First-principles data

Formula & System & Theory & Remark & E(0/-2) − E$_v$, orthorhombic HfO$_2$ [eV] \\
\hline
V_O near the interface of orthorhombic HfO$_2$ with its (100) face on amorphous SiO$_2$ & layer: amorphous SiO$_2$, distance from interface 1: 5.7 Å, bonded atoms: 2 Si & HISS & one site in one model; includes a wider rearrangement of the stack; not converged with the cell's size; the same calculation in HSE06 missed its lab check & 6.10 \\